First-principles data

## one adsorbed Ni atom on an Cu(110) substrate
transition-state theory on r2SCAN+rVV10 results
remark: this method missed its lab check on barriers; the prefactor is assumed, and may be tenfold off
kex per path, adatom ↔ surface atom (T = 25 °C): 4.2e+06 s⁻¹
kex per path, adatom ↔ surface atom (T = 100 °C): 6.2e+07 s⁻¹
kex per path, adatom ↔ surface atom (T = 250 °C): 1.3e+09 s⁻¹
kex per path, adatom ↔ surface atom (T = 400 °C): 7.3e+09 s⁻¹

## aminated monoclinic-phase HfO₂(001) surface with 3.8 nm⁻² bridging NH₂ plus 3.8 nm⁻² bridging OH, band of the Mo-N stretch of NH bonded to two Hf and Mo (mixed with the skeletal bend at Hf bonded to N and five O; one mode per cell) at the reacting site after the step N-H* + MoO2Cl2 → N-MoO2Cl* + HCl, A_cell = 1.1 nm²
GGA-PBEsol results
remark: such values missed their lab check in r2SCAN+rVV10; the product may have lower forms
harmonic frequency ω: 645 1/cm

## model structure 2 for the SiO₂-on-Si(111) system, O atom (bonded to 2 Si at 1.60 to 1.61 Å with an angle of 162°; 4.4 Å from the defect's centre; 1.8 Å into the amorphous SiO2 from the interface) at a Si dangling bond (backed by three Si, a centre of the Pb family) (charge +1; 1.5 Å into the Si from the interface) in a stack
HSE06 ΔSCF results
remark: atoms' shifts narrowly missed their lab check; one small model of the interface
EB(O 1s, with defect) − EB(O 1s, same atom without defect): 0.37 eV

## In-Ga-Zn oxide (amorphous, 2:1:3 metal atomic ratio), Zn atom (bonded to 4 O; 3.89 Å from the defect) at an O vacancy (charge +2; the missing O was bonded to 3 In and 1 Zn; nearest metals In at 2.1 Å, In at 2.4 Å, In at 2.7 Å, Zn at 2.8 Å and Zn at 3.4 Å)
HSE06 on r2SCAN geometries results
remark: such values missed their lab check; a learned potential made the glass; includes a lasting rearrangement of the glass
⁶⁷Zn quadrupolar coupling constant C_Q: 22.3 MHz

## one adsorbed Ag atom on an Nb(110) substrate
r2SCAN+rVV10 results
remark: this method missed its lab check on metal adatoms
energy of adsorption from the free atom (negative for stable adsorption): -3.166 eV

## aqueous-phase reaction Ag(NO₃)(H₂O)₃ → Ag(NO₃)(OH)⁻ + 2 H₂O + H⁺, ligand, in any protonation state: nitrate
ωB97M-V/C-PCM//B3LYP-D4 with no outer waters and a literature proton hydration energy results
remark: the same calculation in ωB97M-V/SMD missed its lab check
acid dissociation constant (pKa) at 25 °C: 10.7

## sapphire (Al₂O₃), As_{Al} defect, net magnetization 0 μB (q = -2), 1 μB (q = -3)
r²SCAN results
remark: one charge is never the lowest (negative U); such energies were too low in their lab check
vertical photoionisation energy for electron release from charge state -3: 2.27 eV
vertical luminescence energy for valence-band hole capture, initial defect charge -3: 4.88 eV

## Zn monomer at an A step (square microfacet) on Hf(0001)
transition-state theory on RPBE with PBEsol's prefactor results
remark: the same calculation in r2SCAN+rVV10 missed its lab check on barriers; the slab's magnetism may be an artefact; the prefactor is assumed, and may be tenfold off
rate constant k(25 °C) per path for descent of the step by the exchange mechanism: 0.0024 s⁻¹
rate constant k(100 °C) per path for descent of the step by the exchange mechanism: 2.4 s⁻¹
rate constant k(250 °C) per path for descent of the step by the exchange mechanism: 6400 s⁻¹
rate constant k(400 °C) per path for descent of the step by the exchange mechanism: 510000 s⁻¹